DFT results

Q: What does RPBE ΔSCF on r2SCAN+rVV10 geometries give for a surface Ti atom (bonded to 5 N, and to W of the adsorbate; level with the adsorbate-free surface's top heavy atom) beside the adsorbed product of the step W(CO)6 → W(CO)5* + CO* on bare TiN(100) (coverage 0.86 per nm²) (remark: its lab check passed, but had no case like this; the program warned about the relaxation's electronic state; its calibration, in a metal, may not carry over; the product may have lower forms)?
A: The Ti 2p3/2 BE (vs. EF, one-point calibration to experiment) is 454.97 eV.